compound; space group; system; theory; remark; E_form [eV/atom]
orthorhombic Ir3Ru2NiBa3As6; F222; -; SOGGA; doubtful: it includes the strain energy of another functional's geometry; -0.65
Yb4Ni8Sn3Pb; P4/mmm; -; HSE06; -; -0.11
TiGa2; I41/amd; -; r²SCAN; -; -0.49
rhombohedral ScGeBiTe4; R3m; isolated sheet, 1 layer; r2SCAN+rVV10; doubtful: it includes the strain energy of another functional's geometry; -0.54
In2S5; C2/m; -; SevenNet-l3i5+D3(BJ) (machine-learned potential); -; -0.31
CoNi3B2; Fmm2; -; r²SCAN; -; -0.25
tetragonal Ti6CN2; P4_2/mnm; -; PBEsol; -; -1.23
orthorhombic PtNiNb; Pmmn; -; MS-PBEl; doubtful: it includes the strain energy of another functional's geometry; -0.52
rhombohedral PdIr2Fe; R-3m; -; SevenNet-l3i5 (machine-learned potential); -; 0.10
orthorhombic Bi4TiHf3; Pmmn; -; LDA; doubtful: it includes the strain energy of another functional's geometry; -0.16
monoclinic CrWMo2Ta2N6; Cm; -; r²SCAN; -; -0.66
CaMg5Ga2; Immm; -; PBEsol; -; -0.19